Computed values

Formula & Symmetry & Case & Method & Remark & Result \\
\hline
YCoAl2 & Cmcm & - & r2SCAN & - & shear modulus 52 GPa; Young's modulus 131 GPa \\
β-cadmium diphosphide & P4_32_12 & vacancy on the cadmium sublattice (VCd) & the study of a defect in DD-RSH-CAM (with r2SCAN's lattice and size correction) & - & defect's donor level by DD-RSH-CAM, below the conduction-band bottom 1.92 eV; defect's acceptor level by DD-RSH-CAM, above the valence-band top 0.62 eV; defect's deepest level by DD-RSH-CAM, from the nearer band edge 0.89 eV \\
layered perovskite Sr2MoO4 & - & (110)-oriented surface & PBEsol & - & work function 2.84 eV \\
GdNi2Sn2 & P4/nmm & - & r2SCAN & - & formation energy -0.50 eV/atom \\
NaHoHf2O6 & Imm2 & - & HSE06 & - & density 8.36 g/cm³; energy above competing phases 53 meV/atom \\
SmTh3N4 & Pm-3m & - & r2SCAN & - & volume 17.0 Å³/atom \\
La9Ni5O19 & Fmm2 & (111)-oriented surface & r2SCAN & may be polar & surface energy 1.10 J/m2 \\
L12 YIn3 & - & (111)-oriented surface & LDA & - & work function 4.23 eV \\
Ti3Sn2O10 & P-42_1m & - & r2SCAN+rVV10 & - & volume 11.0 Å³/atom \\
Ca3Bi2Te6 & R-3m & - & r2SCAN+rVV10 & - & bulk modulus 34 GPa \\
Ti3AlC4 & Pm-3m & (100)-oriented surface & r2SCAN & on the TiAlC2 side of (100), with the saddle 0.32 eV below the gas & barrier to splitting gaseous H2O in r2SCAN 0.00 eV \\
BiAlTeO6 & P312 & neutral vacancy on the oxygen sublattice (VO), O-rich growth conditions & r2SCAN & - & formation energy 3.00 eV \\
Ta11Ir4 & P42/mnm & - & r2SCAN & - & shear modulus 118 GPa; Young's modulus 308 GPa \\
double perovskite Gd2ZnTiO6 & - & (010)-oriented surface & r2SCAN+U+rVV10 & - & semilocal electron affinity 2.95 eV; semilocal ionisation energy 6.51 eV \\
InGa2AlO6 & C2/c & - & HSE06 & - & theoretical least direct gap 3.86 eV \\
CaNiIr & Imma & - & r2SCAN & the magnetic order is undecided & largest atomic moment 0.16 μB; magnetisation 0.05 T; size of the spin polarisation at Fermi level 7 %; lead of parallel spins over the best other order 1 meV per magnetic atom \\